DFT results

the reaction WF6(g) + 3/2 SiH4(g) → W(s) + 3/2 SiF4(g) + 3 H2(g) | ωB97M(2) with measured sublimation enthalpies (remark: the same calculation in ωB97M-V missed its lab check) | heat of reaction at 298 K (ΔH): -5.79 eV